{"formula": "tetragonal rutile tin dioxide", "case": "Tc_Sn center, charge +1, spin 1, about C2h symmetry, nucleus: O with 1 Tc at 1.99 Å and 2 Sn at 2.09 to 2.10 Å, 1.99 Å from the atom with the most spin, mean of 2 alike", "xc": "r2SCAN on HSE06 geometries", "remark": "in a test radical the isotropic part was over 25% off the all-electron value", "¹⁷O isotropic hyperfine coupling constant [MHz]": -5.75, "uniaxial hyperfine constant b of the oxygen-17 nucleus (A∥ = a + 2b) [MHz]": -4.21}
{"formula": "monoclinic hafnium oxide", "case": "Y_Hf–Y_Hf, charge -1, spin 1/2, about C1 symmetry, nucleus: O with 2 Hf at 1.99 to 2.12 Å and 1 Y at 2.17 Å, 2.9 Å from the atom with the most spin", "xc": "DD-PBE0 on HSE06 geometries", "remark": "a lower, rearranged state exists", "¹⁷O isotropic hyperfine coupling constant [MHz]": -5.98, "uniaxial hyperfine constant b of the oxygen-17 nucleus (A∥ = a + 2b) [MHz]": -5.32, "nuclear quadrupole coupling constant of ¹⁷O [MHz]": -1.21, "∫(ρ↑ − ρ↓) dV over the atom's Voronoi cell [electrons]": 0.029}